1. the reaction CH3OH* → CH3O* + H* on Ru(10-15): optB88-vdW//rev-vdW-DF2 (remark: the same calculation in rev-vdW-DF2 missed its lab check) activation barrier from the adsorbed reactant 0.46 eV, energy of the transition state relative to the gas-phase reactant -0.58 eV
2. elementary step SiH$_2$F$_2$* → SiH$_2$F* + F* on the Si-terminated (011) surface of MnP-type RhSi (axes b < a < c): RPBE//rev-vdW-DF2 (remark: further bonds break past the saddle) activation barrier from the adsorbed reactant 0.41 eV, energy of the transition state relative to the gas-phase reactant 0.47 eV
3. SiBrI$_3$* → SiBrI$_2$* + I* on the Si-terminated NbSi$_2$(10$\bar{1}$2) surface: r2SCAN+rVV10//rev-vdW-DF2 (remark: the same calculation in rev-vdW-DF2 missed its lab check; it probably has a faster way to split) activation barrier from the adsorbed reactant 0.05 eV, energy of the transition state relative to the gas-phase reactant -0.75 eV
4. reaction Cu(CH3N(CH3)CH2C(CH3)O)(dmap)* → Cu(dmap)* + CH3N(CH3)CH2C(CH3)O* on Al-terminated θ-CuAl2(001), dmap: 1-dimethylamino-2-propoxide: optB88-vdW//rev-vdW-DF2 (remark: the same calculation in rev-vdW-DF2 missed its lab check; a bond is so stretched that an adsorbate may be little more than its pieces; an earlier saddle may be higher) activation barrier from the adsorbed reactant 0.51 eV
5. dissociation of adsorbed TiI3 into adsorbed TiI2 and adsorbed I on the Si-terminated (021) surface of C49-TiSi2 (indexed with a < c < b): r2SCAN+rVV10//rev-vdW-DF2 (remark: the same calculation in rev-vdW-DF2 missed its lab check) activation barrier from the adsorbed reactant 0.29 eV
6. decomposition of chemisorbed or physisorbed CH$_3$N(CH$_3$)CH$_2$CN(CH)CH$_3$ to surface-bound CH$_3$N(CH$_2$)CH$_2$CN(CH)CH$_3$ and H on Al/Co-terminated CoAl(110): r2SCAN+rVV10//rev-vdW-DF2 (remark: the same calculation in rev-vdW-DF2 missed its lab check; the slab's lower magnetic state isn't used) activation barrier from the adsorbed reactant 0.55 eV
7. reaction CHOH* → CH* + OH* on Ru/Si-terminated CsCl-type RuSi(110): r2SCAN+rVV10//rev-vdW-DF2 (remark: the same calculation in rev-vdW-DF2 missed its lab check) activation barrier from the adsorbed reactant 0.89 eV
8. reaction Rh(acac)(CO)2* → Rh(CH3C(O)CHC(CH2)O)(CO)2* + H* on Rh(111) precovered with 3.8 NH per nm², 1.57 nm² cell, acac: acetylacetonate: rev-vdW-DF2 (remark: this method missed its lab check on clean surfaces' barriers) activation barrier from the adsorbed reactant 0.38 eV, energy of the transition state relative to the gas-phase reactant -2.45 eV, energy of the transition state less that on the clean surface, both relative to the gas 0.47 eV